Calculated properties

With HSE, we obtain for a complex of yttrium incorporated on the hafnium sublattice and fluorine incorporated on the oxygen sublattice in polar orthorhombic HfO2 (Pca2_1) (global-minimum configuration found for each charge state) (remark: the supercell may bias an open shell's anisotropy; not checked against measurements) a minimum eigenvalue of the elastic dipole tensor P(q = +1), electron chemical potential at the VBM (positive for a defect that expands the host) of 5.5 eV, a second-largest principal value of the elastic dipole tensor Pij at q = +1 with the Fermi level at the valence band edge (positive sign for expansion) of 9.8 eV and an elastic dipole tensor, max. principal value (q = +1, EF at VBM, > 0 for expansion) of 16.0 eV.
With r²SCAN, we obtain for a complex of a native oxygen interstitial and tin incorporated on the silicon sublattice in α-quartz SiO2 (global-minimum configuration found for each charge state) (remark: the supercell may bias an open shell's anisotropy; not checked against measurements) a minimum eigenvalue of the elastic dipole tensor P(q = +2), electron chemical potential at the VBM (positive for a defect that expands the host) of -1.2 eV, a second-largest principal value of the elastic dipole tensor Pij at q = +2 with the Fermi level at the valence band edge (positive sign for expansion) of 5.7 eV and an elastic dipole tensor, max. principal value (q = +2, EF at VBM, > 0 for expansion) of 8.0 eV.
Calculations on Ca on Al's site next to Si on Al's site in α-Al2O3 (R-3c) (in its lowest form at each charge) with HSE (remark: the supercell may bias an open shell's anisotropy; not checked against measurements) yield a minimum eigenvalue of the elastic dipole tensor P(q = +1), electron chemical potential at the VBM (positive for a defect that expands the host) of 10.8 eV, a second-largest principal value of the elastic dipole tensor Pij at q = +1 with the Fermi level at the valence band edge (positive sign for expansion) of 14.9 eV and an elastic dipole tensor, max. principal value (q = +1, EF at VBM, > 0 for expansion) of 19.0 eV.
With DD-r²SCAN, we obtain for vanadium (V, which isn't a vacancy) on Si's site in 4H-SiC (P63mc) (in its lowest form at each charge) (remark: not checked against measurements) a lowest eigenvalue of the elastic dipole tensor in charge state 0 (positive for lattice expansion) of 3.3 eV, an intermediate eigenvalue of the elastic dipole tensor in charge state 0 (positive for lattice expansion) of 5.5 eV and a highest principal component of the elastic dipole tensor, P_max (charge state 0, positive for expansion of the host) of 8.0 eV.